Calculated properties

r²SCAN+rVV10 on r²SCAN geometries gives the recoil ejection of Cu from the surface of initially adsorbate-free Cu(111) slab with O added at an areal density of 13.7 nm⁻² (kick along the outward normal to the Cu atom, which has 4 Cu-Cu and 2 Cu-O bonds to the surface and lies 0.93 Å below the highest atom, 0.66 nm² cell at 0 K) (remark: the same calculation in r2SCAN missed its lab check on differences between elements' cohesive energies; may be of another electronic state than r2SCAN's) an unrelaxed binding energy of Cu (cost of removal as a neutral atom, all atoms fixed) of 5.22 eV.